Calculated properties

Y6RhO12 (#148) / r2SCAN / net magnetic moment μ: 0.00 μB per atom
TlCu(CO3)(OH) (P63/m) / r2SCAN+rVV10 / net magnetic moment μ: 0.12 μB per atom